DFT results

ScAl (space group Pm-3m), dissolved Pt, rich limits set by the pure elements or spontaneous vacancies, ignoring other compounds | DFT-r2SCAN (remark: this method missed its lab check; may not be converged with the cell's size; this route is in doubt) | activation energy for Sc-vacancy-mediated diffusion at equilibrium under Sc-rich conditions, referenced to the most stable site: 3.83 eV | activation energy for Sc-vacancy-mediated diffusion at equilibrium under Al-rich conditions, referenced to the most stable site: 1.22 eV